Calculated properties

Calculations on cyclo[C(C)CCCCHCH](ads) on Ru(10$\bar{1}$5) with rev-vdW-DF2 yield a shortest adsorbate-to-substrate C–Ru bond distance of 1.97 Å, a r$_{max}$(C–C), adsorbate-internal bonds of 1.47 Å and a C-H bond length of the adsorbed species of 1.09 Å.